{"formula": "ZrGaCd2", "sg": "I4/mmm", "xc": "MS1", "remark": "doubtful: it includes the strain energy of another functional's geometry", "formation enthalpy [eV/atom]": -0.19}
{"formula": "Sn4Y6CdMg", "sg": "P4/mmm", "xc": "r2SCAN", "formation enthalpy [eV/atom]": -0.56}
{"formula": "IrCo5Mo2", "sg": "Amm2", "xc": "MS-PBEl", "remark": "doubtful: it includes the strain energy of another functional's geometry", "formation enthalpy [eV/atom]": -0.08}
{"formula": "CdRh7", "sg": "Fm-3m", "xc": "PBEsol", "formation enthalpy [eV/atom]": 0.05}
{"formula": "HgMn4S4Te", "sg": "Cm", "xc": "r2SCAN", "formation enthalpy [eV/atom]": -0.81}
{"formula": "melonite (NiTe2)", "xc": "rVV10", "formation enthalpy [eV/atom]": -0.18, "measured": "formation enthalpy = -21 kcal/mol (298 K)"}
{"formula": "Ag3Cr", "sg": "Pm-3m", "xc": "r2SCAN", "formation enthalpy [eV/atom]": 0.16}
{"formula": "ZrPbS3", "sg": "Pm-3m", "xc": "HSE06", "formation enthalpy [eV/atom]": -1.00}